Cu2ZnSiTe4 (I-42m): calculated and measured properties

Lattice constant a
- calculated, DFT (LDA): 5.867 Å
- experiment: 5.98 Å (tetragonal)

Lattice constant c
- calculated, DFT (LDA): 11.65 Å
- experiment: 11.789 Å (tetragonal)
- experiment: 11.78 Å (tetragonal)
- experiment: 11.797 Å (tetragonal)

Density
- calculated, HSE06+D3: 5.95 g/cm³
- calculated, DFT (LDA): 6.052 g/cm³
- experiment: 5.77 g/cm³ (stannite, 300 K, X-ray)

Band gap
- calculated, HSE06+D3: 1.17 eV
- calculated, DFT (LDA): 0.19 eV
- calculated, PBE+D3: 0.27 eV
- calculated, PBEsol+U: 0.39 eV
- calculated, rSCAN: 0.51 eV
- experiment: 1.47 eV (tetragonal)